Computed values

r2SCAN+rVV10 run on hydroxylated monoclinic HfO2(-111), with 2.3 terminal OH and 2.3 bridging OH per nm², reaction O-H* + WF6 → O-WF5* + HF (first ligand exchange), 1.31 nm² cell (remark: other bonds change too; the saddle covers only part of the step) finished: d(H–F) at the TS (bond formed) = 1.44 Å, d(W–O) at the TS (bond formed) = 2.04 Å, transition-state interatomic distance of the O–H bond broken in the reaction = 1.04 Å, transition-state interatomic distance of the W–F bond broken in the reaction = 3.10 Å, lower bound on ν_imag at the transition state = 81 1/cm
r2SCAN+rVV10 run on hydroxylated α-Al2O3(0001), with 15.3 bridging OH per nm², reaction O-H* + O-MoF5* → (O)2MoF4* + HF (later ligand exchange; following O-H* + MoF6 → O-MoF5* + HF; the grafted Mo is bonded to one O of the surface), 1.37 nm² cell finished: d(H–F) at the TS (bond formed) = 1.09 Å, d(Mo–O) at the TS (bond formed) = 1.98 Å, transition-state interatomic distance of the O–H bond broken in the reaction = 1.27 Å, transition-state interatomic distance of the Mo–F bond broken in the reaction = 2.26 Å, lower bound on ν_imag at the transition state = 457 1/cm
r2SCAN+rVV10 run on disordered RuO2 adlayer on Ru(0001) with surface OH coverage of 3.8 per nm² (model of native RuOx on Ru), reaction O-H* + MoF6 → O-MoF5* + HF, 1.57 nm² supercell (remark: a structure isn't fully relaxed; one patch of a glass that a learned potential made; the reference surface relaxed to a lower form) finished: dTS(H–F) of the bond formed in the reaction = 1.06 Å, dTS(Mo–O) of the bond formed in the reaction = 1.86 Å, O–H separation at the saddle point for the bond that breaks = 1.31 Å, Mo–F separation at the saddle point for the bond that breaks = 2.42 Å, TS imaginary frequency (lower bound) = 191 1/cm, ΔE_ZPE of the transition state with respect to the isolated reactants = -0.10 eV